Calculated properties

1. amorphous SiO2 film surface with an areal OH density of 4.1/nm², reaction O-[C4H12NSi]* + MoO2Br2 → O-MoOBr2(O[C4H12NSi])* at a full inhibitor layer of bis(dimethylamino)dimethylsilane (bound by SiMe2(NMe2)2 + H* → SiC4H12N* + C2H7N; 2.1 per nm²), less one molecule per cell,, 1.45 nm² supercell, gas pressure 10 Pa: transition-state theory on HSE06-D3(BJ)//r2SCAN+rVV10 (remark: not checked against measurements; an unconfirmed saddle; one patch of a glass that a learned potential made; the reference layer relaxed to a lower form; the slab has a lower form; with estimated vibrations) log10(k/s⁻¹) from the adsorbed state at 400 °C -0.2